First-principles data

| Crystal | Symmetry | Functional | Elastic constant C33 [GPa] | Elastic constant C44 [GPa] | Unscreened plasma energy averaged over polarisation directions [eV] | ab-plane unscreened plasma frequency [eV] | Drude plasma energy ħω_p along the c axis [eV] | Mean ρ0 × λ over crystal directions [10⁻¹⁶ Ω m²] |
|---|---|---|---|---|---|---|---|---|
| BaZn2GeSi | I4mm, #107 | DFT (PBEsol) | 111.0 | 56.58 | 3.739 | 4.033 | 3.066 | 28.41 |